First-principles data

melt-quenched amorphous InGaZnO<sub>4</sub> (quench rate 270 K/ps), O atom (bonded to 2 In, 1 Ga and 1 Zn; 3.34 Å from the defect) at an O vacancy (charge +2; the missing O was bonded to 3 In and 1 Zn; nearest metals In at 1.8 Å, Zn at 2.2 Å, In at 2.4 Å, In at 2.6 Å and Zn at 3.3 Å) by HSE06 on r2SCAN geometries (remark: such values missed their lab check; a learned potential made the glass; includes a lasting rearrangement of the glass) => ¹⁷O quadrupole coupling constant (C_Q) -1.81 MHz